First-principles data

Ti$_{2}$Ru$_{2}$CoCuAl$_{2}$ (I$\bar{4}$) / AM05 (remark: doubtful: it includes the strain energy of another functional's geometry) / E$_{rel}$ (reference: P$\bar{4}$m2 ordering, 100% unlike pairs) -14.78 meV per atom
Hf$_{2}$Ir$_{2}$Co$_{2}$InGa (P$\bar{4}$m2), P$\bar{4}$m2 ordering, 67% unlike pairs / PET-OMat-S (machine-learned potential) / E$_{rel}$ (reference: P$\bar{4}$m2 ordering, 100% unlike pairs) 55.57 meV per atom
Mg$_{2}$HfZrRh$_{2}$Ga$_{2}$ (P$\bar{4}$m2), P$\bar{4}$m2 ordering, 33% unlike pairs / PBEsol (remark: doubtful) / E$_{rel}$ (reference: P$\bar{4}$m2 ordering, 100% unlike pairs) 24.71 meV per atom
Mn$_{2}$IrRh$_{2}$PtAl$_{2}$ (I$\bar{4}$) / HSEsol (remark: doubtful: it includes the strain energy of another functional's geometry) / E$_{rel}$ (reference: P$\bar{4}$m2 ordering, 100% unlike pairs) 12.50 meV per atom
MnFeIr$_{2}$Co$_{2}$In$_{2}$ (P$\bar{4}$m2), P$\bar{4}$m2 ordering, 33% unlike pairs / vdW-DF2 (remark: doubtful: it includes the strain energy of another functional's geometry) / E$_{rel}$ (reference: P$\bar{4}$m2 ordering, 100% unlike pairs) -22.44 meV per atom